Simulation summary

[r2SCAN] monoclinic Sc₈Ga₂Bi (space group C2/m): electrons per atom (filled shells, Sc 3d) = 1.9, band centre from the Fermi level (filled shells, Sc 3d) = -1.19 eV, electrons per atom (filled shells, Ga 4s) = 1.3, band centre from the Fermi level (filled shells, Ga 4s) = -6.55 eV, electrons per atom (filled shells, Ga 4p) = 2.8, band centre from the Fermi level (filled shells, Ga 4p) = -2.00 eV
[r2SCAN] tetragonal CaCoRhAs₂ (space group I-4m2): electrons per atom (filled shells, Co 3d) = 7.9, band centre from the Fermi level (filled shells, Co 3d) = -2.24 eV, electrons per atom (filled shells, Rh 4d) = 8.4, band centre from the Fermi level (filled shells, Rh 4d) = -3.18 eV, electrons per atom (filled shells, As 4s) = 1.7, band centre from the Fermi level (filled shells, As 4s) = -12.21 eV
[r2SCAN] tetragonal GaOsO₄ (space group I4₁md): electrons per atom (filled shells, O 2p) = 4.9, band centre from the Fermi level (filled shells, O 2p) = -4.62 eV
[r²SCAN+rVV10] monoclinic La₄AgTe₃ (space group P2/c): electrons per atom (filled shells, Ag 4d) = 9.7, band centre from the Fermi level (filled shells, Ag 4d) = -5.20 eV, electrons per atom (filled shells, La 5d) = 2.2, band centre from the Fermi level (filled shells, La 5d) = -2.41 eV, electrons per atom (filled shells, La 4f) = 0.1, band centre from the Fermi level (filled shells, La 4f) = -2.24 eV
[r2SCAN] orthorhombic TmAlGe (space group Cmcm): electrons per atom (filled shells, Tm 5d) = 2.2, band centre from the Fermi level (filled shells, Tm 5d) = -2.59 eV, electrons per atom (filled shells, Al 3p) = 2.0, band centre from the Fermi level (filled shells, Al 3p) = -4.14 eV, electrons per atom (filled shells, Ge 4s) = 1.3, band centre from the Fermi level (filled shells, Ge 4s) = -8.90 eV
[r²SCAN+rVV10] monoclinic Rb₂Ce₂MgSe₆ (space group C2/m): electrons per atom (filled shells, Rb 4p) = 6.0, band centre from the valence band top (filled shells, Rb 4p) = -10.09 eV, electrons per atom (filled shells, Ce 5d) = 2.1, electrons per atom (filled shells, Ce 4f) = 1.0, band centre from the valence band top (filled shells, Ce 4f) = -0.37 eV, electrons per atom (filled shells, Se 4p) = 4.7
[r2SCAN] NaBaP3O9·3H2O (space group P-1): electrons per atom (filled shells, Ba 5p) = 6.0, band centre from the valence band top (filled shells, Ba 5p) = -9.20 eV, electrons per atom (filled shells, H 1s) = 0.4, band centre from the valence band top (filled shells, H 1s) = -6.10 eV, electrons per atom (filled shells, P 3p) = 1.2, band centre from the valence band top (filled shells, P 3p) = -5.09 eV
[r2SCAN] orthorhombic LaCoH₄ (space group Cmcm): electrons per atom (filled shells, H 1s) = 1.2, band centre from the valence band top (filled shells, H 1s) = -5.36 eV
[r²SCAN+rVV10] monoclinic InSnTe₃ (space group C2/m): electrons per atom (filled shells, Te 5s) = 1.8, band centre from the Fermi level (filled shells, Te 5s) = -10.88 eV, electrons per atom (filled shells, Te 5p) = 4.3, band centre from the Fermi level (filled shells, Te 5p) = -2.32 eV
[r2SCAN] tetragonal Co₂CuSi₂ (space group P4/mbm): electrons per atom (filled shells, Co 3d) = 8.1, band centre from the Fermi level (filled shells, Co 3d) = -2.32 eV, electrons per atom (filled shells, Cu 3d) = 9.7, band centre from the Fermi level (filled shells, Cu 3d) = -3.55 eV, electrons per atom (filled shells, Si 3p) = 3.0, band centre from the Fermi level (filled shells, Si 3p) = -5.33 eV
[r2SCAN] orthorhombic Rb₃Al₂(PO₄)₃ (space group Cmc2₁): electrons per atom (filled shells, Rb 4p) = 6.0, band centre from the valence band top (filled shells, Rb 4p) = -8.58 eV, electrons per atom (filled shells, Al 3p) = 0.7, band centre from the valence band top (filled shells, Al 3p) = -5.21 eV, electrons per atom (filled shells, P 3p) = 1.1, band centre from the valence band top (filled shells, P 3p) = -5.24 eV
[r²SCAN+U] MgCoSn2V3(PO4)6 (space group P1): electrons per atom (filled shells, Co 3d) = 7.1, band centre from the valence band top (filled shells, Co 3d) = -2.91 eV, electrons per atom (filled shells, Sn 5s) = 1.8, band centre from the valence band top (filled shells, Sn 5s) = -4.26 eV, electrons per atom (filled shells, Sn 5p) = 0.9, band centre from the valence band top (filled shells, Sn 5p) = -4.32 eV